Calculated properties

Crystal & System & Functional & Remark & Result \\
\hline
3C-SiC (F-43m) with P on 6.25% of the Si sites (3.0×10²¹ cm⁻³) & periodic array of neutral dopants, at the undoped r2SCAN lattice, no spin-orbit coupling & LAK on r2SCAN geometries & the same calculation in HSE06 missed its lab check & computed energy gap change due to doping, between the band edges of host character -0.072 eV \\
InGaZnO4 (R3m) with Mg on 25% of the Zn sites (3.1×10²¹ cm⁻³) & crystal with Ga and Zn in separate layers, periodic array of neutral dopants, at the undoped r2SCAN lattice, no spin-orbit coupling & TASK on r2SCAN geometries & the same calculation in HSE06 missed its lab check & computed energy gap change due to doping, between the band edges of host character 0.288 eV \\
Ge (Fd-3m) doped with 1.56 at.% substitutional Si (6.8×10²⁰ cm⁻³) & periodically doped with neutral impurities, r2SCAN cell parameters from before doping, excluding SOC, CB edge read at the L point & HSE06 on r2SCAN geometries & this method missed its lab check; the band edge that is followed isn't the host's outermost in this method & computed energy gap change due to doping, between the band edges of host character 0.013 eV \\
Tl-doped SiGe (F-43m, 6.25% of Si sites substituted, 1.5×10²¹ cm⁻³) & chemically ordered alloy, periodic neutral impurities, r2SCAN lattice of the undoped host, spin-orbit coupling neglected & TASK on r2SCAN geometries & the same calculation in HSE06 missed its lab check & computed energy gap change due to doping, between the band edges of host character -0.244 eV \\
heavily Hf-doped ZnO (P6₃mc) at a doping level of 8.8×10²⁰ cm⁻³ (2.08% of Zn replaced) & neutral dopants in a periodic supercell, undoped r2SCAN lattice parameters, without SOC & r²SCAN & the same calculation in HSE06 missed its lab check & computed energy gap change due to doping, between the band edges of host character -0.037 eV \\
Si3Ge (P-4m2) with N on 2.08% of the Si sites (7.5×10²⁰ cm⁻³) & ordered alloy, periodic array of neutral dopants, site beside 4 Si, at the undoped r2SCAN lattice, site symmetry m, no spin-orbit coupling & HSE06 on r2SCAN geometries & not checked against measurements; other states lie between the host-like edges & computed energy gap change due to doping, between the band edges of host character 0.058 eV; computed doped-supercell band gap (filled to empty bands, sampled k-points) 0.788 eV \\
heavily Ga-doped In$_{2}$O$_{3}$ (Ia-3) with 1.56% substitution on the In sublattice (4.8×10²⁰ cm⁻³) & uncharged dopants in a regular array, each next to 6 oxygen atoms, r2SCAN lattice as before doping, point symmetry -3 at the dopant, SOC ignored & LAK on r2SCAN geometries & the same calculation in HSE06 missed its lab check; another form is close in energy, and other methods may prefer it & computed energy gap change due to doping, between the band edges of host character -0.016 eV \\
silicon-doped R3m InGaZnO$_{4}$ with a dopant concentration of 3.1×10²¹ cm⁻³ (25% of the indium sites) & Ga/Zn layer-ordered crystal, periodic neutral dopants, pristine r2SCAN cell, no SOC & HSE06 on r2SCAN geometries & this method missed its lab check & computed energy gap change due to doping, between the band edges of host character -0.575 eV \\
Te-doped GaAs (F-43m, 6.25% of As sites substituted, 1.4×10²¹ cm⁻³) & neutral dopants in a periodic supercell, undoped r2SCAN lattice parameters, without SOC & r²SCAN & the same calculation in HSE06 missed its lab check & computed energy gap change due to doping, between the band edges of host character 0.065 eV \\
SiGe (F-43m) with Sn on 3.7% of the Si sites (8.7×10²⁰ cm⁻³) & ordered alloy, periodic array of neutral dopants, at the undoped r2SCAN lattice, no spin-orbit coupling & HSE06 on r2SCAN geometries & this method missed its lab check & computed energy gap change due to doping, between the band edges of host character -0.053 eV \\
β-Ga2O3 (C2/m) with Ce on 2.5% of the Ga sites (9.5×10²⁰ cm⁻³) & periodic array of neutral dopants, site beside 6 O, at the undoped r2SCAN lattice, no spin-orbit coupling & LAK on r2SCAN geometries & the same calculation in HSE06 missed its lab check; dopant states pin the Fermi level, so the carrier count is an estimate & computed energy gap change due to doping, between the band edges of host character 0.108 eV \\
heavily H-doped In$_{2}$O$_{3}$ (Ia-3) with 2.08% substitution on the O sublattice (9.5×10²⁰ cm⁻³) & neutral dopants in a periodic supercell, undoped r2SCAN lattice parameters, without SOC & HSE06 on r2SCAN geometries & this method missed its lab check & computed energy gap change due to doping, between the band edges of host character 0.140 eV \\
diamond (space group Fd-3m) doped with 1.56 at.% substitutional nitrogen on carbon sites (2.8×10²¹ atoms/cm³) & ordered neutral dopants, r2SCAN lattice parameters of the pristine host, site symmetry 3m, spin-orbit coupling neglected & r²SCAN & not checked against measurements; other states lie between the host-like edges & computed energy gap change due to doping, between the band edges of host character -0.056 eV \\
Si (Fd-3m) doped with 0.463 at.% substitutional Ge (2.3×10²⁰ cm⁻³) & neutral dopants in a periodic supercell, undoped r2SCAN lattice parameters, without SOC & TASK on r2SCAN geometries & the same calculation in HSE06 missed its lab check; the relaxation didn't fully converge & computed energy gap change due to doping, between the band edges of host character -0.001 eV \\
3.0×10²¹ cm⁻³ Sb-doped SiC (polytype 4H, P63mc, Si-site dopant fraction 6.25%) & neutral dopants periodically arranged on quasi-cubic sites (4 C neighbors, symmetry 3m), undoped lattice constants from r2SCAN, SOC omitted & LAK on r2SCAN geometries & the same calculation in HSE06 missed its lab check; another form is close in energy, and other methods may prefer it & computed energy gap change due to doping, between the band edges of host character -0.175 eV \\
2H-MoSe$_{2}$ (space group P63/mmc) with Nb replacing 4.17% of the Mo atoms (6.7×10²⁰ cm⁻³) & ordered uncharged dopants in a bulk layered crystal, r2SCAN+rVV10-optimized lattice of the undoped material, spin-orbit effects ignored & HSE06 on r2SCAN+rVV10 geometries & this method missed its lab check & computed energy gap change due to doping, between the band edges of host character -0.066 eV \\